Simulation summary

r²SCAN predicts that LaPdAu11 (C2/m) has an elastic constant C44 of 37.2 GPa, an elastic constant C55 of 30.1 GPa, an elastic constant C66 of 24.4 GPa, an elastic constant C15 of -1.5 GPa, an elastic constant C25 of -4.7 GPa and an elastic constant C35 of -1.7 GPa.

r2SCAN+rVV10 gives CsFe2S3 (Cmcm) a shear elastic modulus of 13.5 GPa, a modulus of elasticity of 33.5 GPa, a Poisson ratio of 0.24, a theoretical density of 3.80 g/cm3, a bulk modulus under hydrostatic loading of 18.7 GPa and a universal anisotropy index (5G_V/G_R + K_V/K_R − 6) of 2.2.

r2SCAN+rVV10 shifted to the HSE06 gap gives AgPb2US5 (Cmc21) a refractive index at 589 nm for light polarized along a of 3.47, a refractive index for 589 nm light polarised parallel to the b-axis of 3.60 and a refractive index along the c axis at 589 nm of 3.12.

r²SCAN gives CsVO2(NO3)2 (P212121) a ΔH_f of -1.24 eV atom⁻¹.